NiCuTe (space group F-43m) | vdW-DF3-opt1 | volume per atom 16.5 Å^3/atom
Ba2HfZrO6 (space group Fm-3m), (001) biaxial strain, ε = -2% | PBEsol (remark: without LO-TO splitting) | highest phonon wavenumber at q = 0 (without LO–TO splitting) 860 1/cm
Ti2FeIr2CuGa2 (space group P-4m2) | PBEsol | mean density of states in a window of roughly ±0.2 eV centred on EF 0.597 states/eV per atom | shear modulus (VRH average) 71.68 GPa | VRH Young's modulus 193.7 GPa | elastic stiffness constant C11 338.9 GPa | elastic stiffness constant C12 116.0 GPa | elastic stiffness constant C13 196.3 GPa
RbNaCdTe2 (space group I-4m2) | mBEEF | effective mass of electrons 0.21 m0